Formula & Symmetry & Case & Method & Volume per atom [A^3/atom] \\
\hline
SiGe & P-6m2 & +0.8% biaxial strain in the (10-10) plane & PBE & 22.4 \\
NbTa2TiC4 & Cmmm & biaxial ε_∥ = -1.6%, (001) plane & PBE & 10.7 \\
Cd4SeTe3 & P3m1 & - & PBE & 35.1 \\
ordered Mg0.5Zn0.5S0.625Se0.375 & R3m & biaxial ε_∥ = -1%, (0001) plane & SevenNet-0 (machine-learned potential) & 22.7 \\